formula & symmetry & case & theory & remark & result \\
\hline
hexagonal lanthanum(III) oxide & - & Hf incorporated on the La sublattice adjacent to Hf incorporated on the La sublattice (Hf$_{La}$–Hf$_{La}$), charge +1, spin 1/2, about C1 symmetry, nucleus: Hf with 5 O at 2.02 to 2.12 Å, part of the defect and with the most spin & DD-PBE0 on HSE06 geometries & this charge is never the stable one & net spin on the atom (in its Voronoi cell) 0.126 electrons \\
zinc-blende ZnS & F-43m & Ag on Zn's site, net spin 2 μB at charge +1 and 1 μB at charge 0 & HSE06 hybrid DFT & such values missed their lab check & effective phonon energy (charge +1, along the +1/0 configuration coordinate) 12 meV; relaxation energy (charge 0, from the geometry of charge +1) 0.18 eV; Huang Rhys factor (charge 0, from the geometry of charge +1) 9.2; effective phonon energy (charge 0, along the +1/0 configuration coordinate) 14 meV; emission width at 0 K (electron capture at charge +1) 0.16 eV \\